Simulation summary

## a shorted capacitor of polar (Pca21) Hf0.5Zr0.5O2 (001) between W(110) electrodes, 8 cation planes thick, ordered alloy, bcc W strained to fit the film, abrupt single-domain model, polarization counted from cubic fluorite, with Sc in place of all the outermost cations and 1/2 O removed for each outermost cation at its top interface, polarized toward the top interface
LDA on r2SCAN+rVV10 geometries results
remark: not checked against measurements; the film became distorted at an interface
n-type Schottky barrier shift at the top interface with respect to the stoichiometric case: -1.10 eV